compound; system; functional; remark; change in vacuum level on surface modification, aligned to the potential in the slab interior [eV]
structurally rearranged fluorine-bearing amorphous HfO₂ that has adsorbed 5.0 HF molecules per square nanometer; 1.20 nm² supercell; RPBE//r²SCAN+rVV10; "a rebuilt layer, which a real surface needn't reach; one patch of a glass that a learned potential made"; -0.08